| formula | symmetry | functional | result |
|---|---|---|---|
| Ba2Fe2As2N | C2/m | r2SCAN | Weiss temperature θW -1470 K |
| MnPt₅Ga | P4/mmm, #123 | r2SCAN | modulus of rigidity 75.6 GPa; E-modulus 201 GPa; Poisson's ratio 0.33; mass density 16.6 g/cc; bulk modulus of elasticity 194 GPa; elastic anisotropy index Aᵁ 0.70 |
| Na₃SmMn₃O₃(AsO₄)₃ | P6₃/m, #176 | r2SCAN+U | total magnetization excluding 4f moments 12.00 μB per formula unit; magnetization excluding 4f moments 0.44 T |
| Mn₂Cu₃Sb₄ | P6₃/mmc, #194 | r2SCAN | average Bader volume of Mn 11.8 Å^3; average Bader volume of Cu 14.0 Å^3; average Bader volume of Sb 25.6 Å^3 |